Simulation summary

CH3C(CH)O/Ru(10-15) by rev-vdW-DF2 -> shortest adsorbate-to-substrate C–Ru bond distance 2.08 Å, shortest adsorbate-to-substrate O–Ru bond distance 2.07 Å, C–H bond length in the adsorbate 1.10 Å, max. C-C bond length (adsorbate) 1.50 Å, C–O bond length in the adsorbate 1.35 Å
acetone adsorbed on bare RuAl(110), coverage 1.00 per nm², intact by rev-vdW-DF2 -> shortest C(adsorbate)-Ru(surface) bond length 2.12 Å
1,3-dimethylimidazol-2-ylidene adsorbed on bare RuO2(110), coverage 0.85 per nm², intact by vdW-DF2 -> shortest C(adsorbate)-Ru(surface) bond length 2.17 Å